First-principles data

According to ωB97M-V//ωB97X-D3(BJ), the reaction BH2Br⁺(g) → BHBr(g) + H⁺(g) (remark: not checked against measurements) has a dissociation energy at 0 K of 7.24 eV.